Computed values

r²SCAN with spin–orbit coupling predicts that BaAu2SiSe4 in I222 has a r2SCAN-calculated gap including spin-orbit effects of 0.91 eV.

r²SCAN with spin–orbit coupling predicts that Rb3AgF4 in Pmn21 has a r2SCAN-calculated gap including spin-orbit effects of 2.84 eV.

r²SCAN with spin–orbit coupling predicts that rhombohedral HfHSeI in R3m has a r2SCAN-calculated gap including spin-orbit effects of 1.91 eV.

r²SCAN with spin–orbit coupling gives tetragonal AgInSiSe₄ in I-4 a r2SCAN-calculated gap including spin-orbit effects of 1.81 eV.

r²SCAN with spin–orbit coupling gives tetragonal Hf₂Pt₂AlBi in I-42d a r2SCAN-calculated gap including spin-orbit effects of 0.87 eV.

r²SCAN with spin–orbit coupling gives cubic Y₃Au₃Bi₄ in I-43d a r2SCAN-calculated gap including spin-orbit effects of 0.40 eV.

r²SCAN with spin–orbit coupling gives orthorhombic RbK₂AgBr₄ in Cmcm a r2SCAN-calculated gap including spin-orbit effects of 3.41 eV.

r²SCAN with spin–orbit coupling predicts that monoclinic AgBi₂NbO₆ in P2₁/c has a r2SCAN-calculated gap including spin-orbit effects of 2.07 eV.

r²SCAN with spin–orbit coupling predicts that GeSbF5 in P1 has a r2SCAN-calculated gap including spin-orbit effects of 4.71 eV.

r²SCAN with spin–orbit coupling predicts that monoclinic Tl₃Sr₂PaSe₆ in C2/m has a r2SCAN-calculated gap including spin-orbit effects of 1.29 eV.

r²SCAN with spin–orbit coupling predicts that orthorhombic C₄H₄N₄O₂ in Pccn has a r2SCAN-calculated gap including spin-orbit effects of 2.51 eV.

r²SCAN with spin–orbit coupling gives La2(C3H2O6)3·6H2O in R32 a r2SCAN-calculated gap including spin-orbit effects of 4.52 eV.

r²SCAN with spin–orbit coupling gives hexagonal HgS in P6₃/m a r2SCAN-calculated gap including spin-orbit effects of 0.09 eV. Experimentally, HgS (hexagonal, P3121) has a band gap of 2.0 eV (300 K).

r²SCAN with spin–orbit coupling predicts that trigonal GaSiAsS in P3m1 has a r2SCAN-calculated gap including spin-orbit effects of 1.37 eV.

r²SCAN with spin–orbit coupling predicts that tetragonal Ca₃Sn₂ in P4₃2₁2 has a r2SCAN-calculated gap including spin-orbit effects of 0.41 eV.

r²SCAN with spin–orbit coupling predicts that monoclinic KLiZrSe₃ in P2₁/m has a r2SCAN-calculated gap including spin-orbit effects of 1.22 eV.

r²SCAN with spin–orbit coupling gives Li2TlLaBr6 in R3 a r2SCAN-calculated gap including spin-orbit effects of 3.40 eV.

r²SCAN with spin–orbit coupling predicts that orthorhombic K(NH₃)₂NH₂ in C222₁ has a r2SCAN-calculated gap including spin-orbit effects of 3.08 eV.

r²SCAN with spin–orbit coupling gives monoclinic La₃NSe₃ in C2/m a r2SCAN-calculated gap including spin-orbit effects of 1.79 eV.

r²SCAN with spin–orbit coupling gives monoclinic CaTiGeO₅ in C2/c a r2SCAN-calculated gap including spin-orbit effects of 3.27 eV.

r²SCAN with spin–orbit coupling predicts that orthorhombic K₂PtO₂ in Cmc2₁ has a r2SCAN-calculated gap including spin-orbit effects of 2.17 eV.

r²SCAN with spin–orbit coupling gives orthorhombic AgN₂Br in Amm2 a r2SCAN-calculated gap including spin-orbit effects of 2.40 eV.

r²SCAN with spin–orbit coupling predicts that monoclinic BiWO₄F in C2/m has a r2SCAN-calculated gap including spin-orbit effects of 3.96 eV.

r²SCAN with spin–orbit coupling predicts that La2Ti3O9 in C2/m has a r2SCAN-calculated gap including spin-orbit effects of 2.48 eV.